Calculated properties

the tool for HSE06 with many-body dispersion gives TeBr [C2/m, no. 12] (scheme: MBD, parts: chains) an interchain binding energy (HSE06, no dispersion correction) of -18 meV/Å.